Computed values

## decomposition of adsorbed Ru(CO)5 to adsorbed Ru(CO)4 and adsorbed CO on the Ru(0001) surface
RPBE//rev-vdW-DF2 results
remark: it probably has a faster way to split; a reactant or product has no intact minimum
transition-state energy relative to the gas-phase reactant: -2.24 eV